Calculated properties

We ran MACE-MPA-0 (machine-learned potential) on tetragonal Cu1 Zn2 Zr3 (P4/mmm, #123) and found that its stiffness matrix element C44 is 66.78 GPa, its Poisson's ratio from the Hill-averaged bulk and shear moduli is 0.329, its v_L (polycrystal) is 4.673 km/s, its speed of sound (shear waves, polycrystal) is 2.360 km/s and its Debye temperature from elastic constants is 299.7 K. We ran GGA-PBEsol on HfZrRuZn (I4/mmm) and found that its stiffness matrix element C44 is 67.49 GPa, its Poisson's ratio from the Hill-averaged bulk and shear moduli is 0.319, its v_L (polycrystal) is 4.769 km/s, its speed of sound (shear waves, polycrystal) is 2.459 km/s and its Debye temperature from elastic constants is 317.6 K.